{"formula": "SrAg2F4", "sg": "C2/m, No. 12", "xc": "r2SCAN meta-GGA", "dE_g/dP [meV/GPa]": -66.1, "calculated hydrostatic deformation potential of the gap (dE_g/dlnV) [eV]": 0.86, "calculated hydrostatic deformation potential of the lowest direct gap (dE/d ln V) [eV]": 1.12, "bulk modulus (K) [GPa]": 13.0}
{"formula": "C19H16N2OS", "sg": "P1", "xc": "r2SCAN+rVV10", "dE_g/dP [meV/GPa]": -89.4, "calculated hydrostatic deformation potential of the gap (dE_g/dlnV) [eV]": 1.04, "calculated hydrostatic deformation potential of the lowest direct gap (dE/d ln V) [eV]": 1.01, "bulk modulus (K) [GPa]": 11.6}
{"formula": "BaGaAlSe4", "sg": "P4/nbm", "xc": "r2SCAN+rVV10", "dE_g/dP [meV/GPa]": -0.3, "calculated hydrostatic deformation potential of the gap (dE_g/dlnV) [eV]": 0.01, "calculated hydrostatic deformation potential of the lowest direct gap (dE/d ln V) [eV]": -0.65, "bulk modulus (K) [GPa]": 31.9}
{"formula": "Ca3Al2P4", "sg": "Pnnm, No. 58", "xc": "r2SCAN meta-GGA", "dE_g/dP [meV/GPa]": -20.7, "calculated hydrostatic deformation potential of the gap (dE_g/dlnV) [eV]": 1.09, "calculated hydrostatic deformation potential of the lowest direct gap (dE/d ln V) [eV]": 1.09, "bulk modulus (K) [GPa]": 52.5}
{"formula": "Nd2MoO4(SeO3)2", "sg": "P-1, No. 2", "xc": "r2SCAN meta-GGA", "remark": "4f levels left out", "dE_g/dP [meV/GPa]": -23.4, "calculated hydrostatic deformation potential of the gap (dE_g/dlnV) [eV]": 1.65, "calculated hydrostatic deformation potential of the lowest direct gap (dE/d ln V) [eV]": 1.41, "bulk modulus (K) [GPa]": 70.5}
{"formula": "C5H6S4", "sg": "C2/c, No. 15", "xc": "r2SCAN+rVV10", "dE_g/dP [meV/GPa]": -96.8, "calculated hydrostatic deformation potential of the gap (dE_g/dlnV) [eV]": 1.04, "calculated hydrostatic deformation potential of the lowest direct gap (dE/d ln V) [eV]": 0.84, "bulk modulus (K) [GPa]": 10.8}
{"formula": "BaScO(AsO4)", "sg": "C2/c, No. 15", "xc": "r2SCAN meta-GGA", "dE_g/dP [meV/GPa]": 16.8, "calculated hydrostatic deformation potential of the gap (dE_g/dlnV) [eV]": -1.59, "calculated hydrostatic deformation potential of the lowest direct gap (dE/d ln V) [eV]": -1.28, "bulk modulus (K) [GPa]": 94.6}
{"formula": "Ca2RuIrO6", "sg": "C2/m, No. 12", "xc": "r2SCAN meta-GGA", "dE_g/dP [meV/GPa]": -6.4, "calculated hydrostatic deformation potential of the gap (dE_g/dlnV) [eV]": 1.12, "calculated hydrostatic deformation potential of the lowest direct gap (dE/d ln V) [eV]": 0.48, "d ln M/d ln V": 0.68, "bulk modulus (K) [GPa]": 174}
{"formula": "C12H12N4O4Zn", "sg": "P-1", "xc": "r2SCAN+rVV10", "dE_g/dP [meV/GPa]": -54.0, "calculated hydrostatic deformation potential of the gap (dE_g/dlnV) [eV]": 0.66, "calculated hydrostatic deformation potential of the lowest direct gap (dE/d ln V) [eV]": 1.65, "bulk modulus (K) [GPa]": 12.2}
{"formula": "K2AgBi", "sg": "Cmcm", "xc": "r2SCAN+rVV10", "dE_g/dP [meV/GPa]": 175, "calculated hydrostatic deformation potential of the gap (dE_g/dlnV) [eV]": -3.32, "calculated hydrostatic deformation potential of the lowest direct gap (dE/d ln V) [eV]": -2.93, "bulk modulus (K) [GPa]": 19.0}
{"formula": "Zn2Mo3O8", "sg": "P63mc", "xc": "r2SCAN+U", "dE_g/dP [meV/GPa]": -1.4, "calculated hydrostatic deformation potential of the gap (dE_g/dlnV) [eV]": 0.26, "calculated hydrostatic deformation potential of the lowest direct gap (dE/d ln V) [eV]": 0.24, "bulk modulus (K) [GPa]": 187}
{"formula": "Er(HSO4)3-II", "xc": "r2SCAN meta-GGA", "remark": "4f levels left out", "dE_g/dP [meV/GPa]": 91.8, "calculated hydrostatic deformation potential of the gap (dE_g/dlnV) [eV]": -2.37, "calculated hydrostatic deformation potential of the lowest direct gap (dE/d ln V) [eV]": -2.33, "bulk modulus (K) [GPa]": 25.8}
{"formula": "Al2TiO5", "sg": "Cmc21", "xc": "r2SCAN meta-GGA", "dE_g/dP [meV/GPa]": 7.0, "calculated hydrostatic deformation potential of the gap (dE_g/dlnV) [eV]": -1.46, "bulk modulus (K) [GPa]": 209}
{"formula": "C13H23BN2", "sg": "P21, No. 4", "xc": "r2SCAN+rVV10", "dE_g/dP [meV/GPa]": -20.6, "calculated hydrostatic deformation potential of the gap (dE_g/dlnV) [eV]": 0.26, "calculated hydrostatic deformation potential of the lowest direct gap (dE/d ln V) [eV]": 0.23, "bulk modulus (K) [GPa]": 12.8}
{"formula": "Sr2AuN", "sg": "R3m", "xc": "r2SCAN meta-GGA", "dE_g/dP [meV/GPa]": -24.4, "calculated hydrostatic deformation potential of the gap (dE_g/dlnV) [eV]": 1.17, "calculated hydrostatic deformation potential of the lowest direct gap (dE/d ln V) [eV]": 1.00, "bulk modulus (K) [GPa]": 48.0}
{"formula": "FeCl3", "sg": "P312, No. 149", "xc": "r2SCAN+U+rVV10", "dE_g/dP [meV/GPa]": -46.0, "calculated hydrostatic deformation potential of the gap (dE_g/dlnV) [eV]": 0.81, "calculated hydrostatic deformation potential of the lowest direct gap (dE/d ln V) [eV]": 0.72, "d ln M/d ln V": 0.04, "bulk modulus (K) [GPa]": 17.7}
{"formula": "BaCa2MgSi2O8", "sg": "P-3m1, No. 164", "xc": "r2SCAN meta-GGA", "dE_g/dP [meV/GPa]": 45.0, "calculated hydrostatic deformation potential of the gap (dE_g/dlnV) [eV]": -5.18, "calculated hydrostatic deformation potential of the lowest direct gap (dE/d ln V) [eV]": -5.18, "bulk modulus (K) [GPa]": 115}
{"formula": "CaB9N", "sg": "R-3m, No. 166", "xc": "r2SCAN meta-GGA", "dE_g/dP [meV/GPa]": -7.4, "calculated hydrostatic deformation potential of the gap (dE_g/dlnV) [eV]": 1.56, "calculated hydrostatic deformation potential of the lowest direct gap (dE/d ln V) [eV]": 1.56, "bulk modulus (K) [GPa]": 212}
{"formula": "SrLaAuTe3", "sg": "Cmcm, No. 63", "xc": "r2SCAN+rVV10", "dE_g/dP [meV/GPa]": -35.4, "calculated hydrostatic deformation potential of the gap (dE_g/dlnV) [eV]": 1.42, "calculated hydrostatic deformation potential of the lowest direct gap (dE/d ln V) [eV]": 0.80, "bulk modulus (K) [GPa]": 40.3}
{"formula": "C14H14MnN10", "sg": "P-1", "xc": "r2SCAN+rVV10", "dE_g/dP [meV/GPa]": 7.0, "calculated hydrostatic deformation potential of the gap (dE_g/dlnV) [eV]": -0.11, "calculated hydrostatic deformation potential of the lowest direct gap (dE/d ln V) [eV]": -0.21, "d ln M/d ln V": 0.00, "bulk modulus (K) [GPa]": 16.0}
{"formula": "AgZnRhF6", "sg": "P-31c, No. 163", "xc": "r2SCAN meta-GGA", "dE_g/dP [meV/GPa]": -64.4, "calculated hydrostatic deformation potential of the gap (dE_g/dlnV) [eV]": 3.26, "calculated hydrostatic deformation potential of the lowest direct gap (dE/d ln V) [eV]": 3.15, "bulk modulus (K) [GPa]": 50.6}
{"formula": "Co3(BO3)(PO4)", "sg": "Cm", "xc": "r2SCAN+U", "dE_g/dP [meV/GPa]": -21.3, "calculated hydrostatic deformation potential of the gap (dE_g/dlnV) [eV]": 2.30, "calculated hydrostatic deformation potential of the lowest direct gap (dE/d ln V) [eV]": 2.23, "d ln M/d ln V": 0.05, "bulk modulus (K) [GPa]": 108}
{"formula": "C20H31N8O11V3Zn2", "sg": "P1, No. 1", "xc": "r2SCAN+rVV10", "dE_g/dP [meV/GPa]": -199, "calculated hydrostatic deformation potential of the gap (dE_g/dlnV) [eV]": 3.65, "calculated hydrostatic deformation potential of the lowest direct gap (dE/d ln V) [eV]": 3.61, "bulk modulus (K) [GPa]": 18.3}
{"formula": "Rb2CdSnTe4", "sg": "I-42m, No. 121", "xc": "r2SCAN+rVV10", "dE_g/dP [meV/GPa]": -76.1, "calculated hydrostatic deformation potential of the gap (dE_g/dlnV) [eV]": 1.51, "calculated hydrostatic deformation potential of the lowest direct gap (dE/d ln V) [eV]": 0.82, "bulk modulus (K) [GPa]": 19.9}
{"formula": "Sr5BiP2", "sg": "I4/mcm, No. 140", "xc": "r2SCAN+rVV10", "dE_g/dP [meV/GPa]": 60.0, "calculated hydrostatic deformation potential of the gap (dE_g/dlnV) [eV]": -2.18, "calculated hydrostatic deformation potential of the lowest direct gap (dE/d ln V) [eV]": 0.19, "d ln M/d ln V": -0.01, "bulk modulus (K) [GPa]": 36.4}
{"formula": "GeV4Se4S4", "sg": "F-43m, No. 216", "xc": "r2SCAN meta-GGA", "dE_g/dP [meV/GPa]": -23.3, "calculated hydrostatic deformation potential of the gap (dE_g/dlnV) [eV]": 1.23, "calculated hydrostatic deformation potential of the lowest direct gap (dE/d ln V) [eV]": -0.96, "d ln M/d ln V": 1.38, "bulk modulus (K) [GPa]": 52.7}
{"formula": "γ-Sr3WO6", "xc": "r2SCAN meta-GGA", "dE_g/dP [meV/GPa]": 14.3, "calculated hydrostatic deformation potential of the gap (dE_g/dlnV) [eV]": -1.55, "calculated hydrostatic deformation potential of the lowest direct gap (dE/d ln V) [eV]": -1.56, "bulk modulus (K) [GPa]": 108}
{"formula": "SrY2F8", "sg": "P4/mmm, No. 123", "xc": "r2SCAN meta-GGA", "dE_g/dP [meV/GPa]": 73.4, "calculated hydrostatic deformation potential of the gap (dE_g/dlnV) [eV]": -5.17, "calculated hydrostatic deformation potential of the lowest direct gap (dE/d ln V) [eV]": -5.17, "bulk modulus (K) [GPa]": 70.4}
{"formula": "TiSnO4", "sg": "I-4m2, No. 119", "xc": "r2SCAN meta-GGA", "dE_g/dP [meV/GPa]": 8.9, "calculated hydrostatic deformation potential of the gap (dE_g/dlnV) [eV]": -1.65, "calculated hydrostatic deformation potential of the lowest direct gap (dE/d ln V) [eV]": -3.27, "bulk modulus (K) [GPa]": 185}
{"formula": "SrCaO2", "sg": "P4/mmm", "xc": "r2SCAN meta-GGA", "dE_g/dP [meV/GPa]": -7.0, "calculated hydrostatic deformation potential of the gap (dE_g/dlnV) [eV]": 0.72, "calculated hydrostatic deformation potential of the lowest direct gap (dE/d ln V) [eV]": 0.72, "bulk modulus (K) [GPa]": 103}
{"formula": "Sr4Hf3TiO12", "sg": "P-1, No. 2", "xc": "r2SCAN meta-GGA", "dE_g/dP [meV/GPa]": 22.7, "calculated hydrostatic deformation potential of the gap (dE_g/dlnV) [eV]": -3.86, "bulk modulus (K) [GPa]": 170}
{"formula": "Li3(TeO3)(OH)", "sg": "P21/m, No. 11", "xc": "r2SCAN+rVV10", "dE_g/dP [meV/GPa]": 28.3, "calculated hydrostatic deformation potential of the gap (dE_g/dlnV) [eV]": -0.86, "calculated hydrostatic deformation potential of the lowest direct gap (dE/d ln V) [eV]": 1.48, "bulk modulus (K) [GPa]": 30.3}